{"formula": "InRh₂Y₂ (010)", "sg": "Immm", "case": "5.8 Å thick film", "xc": "PBEsol+DMFT", "maximum dynamically screened moment of a d shell in the paramagnetic state [μB]": 0.051, "largest instantaneous d-shell magnetic moment [μB]": 1.196, "m*/m_band": 1.039}
{"formula": "GaNi₄Ir₂Si", "sg": "P-4m2", "case": "Co_Si, substituted fraction x = 1/4", "xc": "PBEsol+DMFT", "maximum dynamically screened moment of a d shell in the paramagnetic state [μB]": 1.311, "largest instantaneous d-shell magnetic moment [μB]": 1.791}
{"formula": "CuNi₅", "sg": "P4/mmm", "xc": "PBEsol+DMFT", "maximum dynamically screened moment of a d shell in the paramagnetic state [μB]": 0.315, "largest instantaneous d-shell magnetic moment [μB]": 1.041, "m*/m_band": 2.198}
{"formula": "Mo₂Sc₂C₃", "sg": "C2/m", "xc": "PBEsol+DMFT", "maximum dynamically screened moment of a d shell in the paramagnetic state [μB]": 0.061, "largest instantaneous d-shell magnetic moment [μB]": 1.728, "m*/m_band": 1.062}
{"formula": "NbSn2", "sg": "I4/mmm", "case": "(100) surface, 3.6 Å film", "xc": "PBEsol+DMFT", "maximum dynamically screened moment of a d shell in the paramagnetic state [μB]": 0.619, "largest instantaneous d-shell magnetic moment [μB]": 1.922, "m*/m_band": 1.364}
{"formula": "NiFeGe", "sg": "P-62m", "xc": "PBEsol+DMFT", "maximum dynamically screened moment of a d shell in the paramagnetic state [μB]": 1.806, "largest instantaneous d-shell magnetic moment [μB]": 2.309, "m*/m_band": 4.311}
{"formula": "AlNiCoRh", "sg": "I-4m2", "xc": "PBEsol+DMFT", "maximum dynamically screened moment of a d shell in the paramagnetic state [μB]": 0.982, "largest instantaneous d-shell magnetic moment [μB]": 1.629}
{"formula": "spinel GeCu₂O₄", "sg": "I4₁/amd", "xc": "PBEsol+DMFT", "remark": "not the ground state", "maximum dynamically screened moment of a d shell in the paramagnetic state [μB]": 0.856, "largest instantaneous d-shell magnetic moment [μB]": 0.940}